ordered InSe0.5S0.5 in P-6m2, -2% biaxial strain in the (0001) plane by r2SCAN+D3(BJ) => volume per atom 27.3 Å³ per atom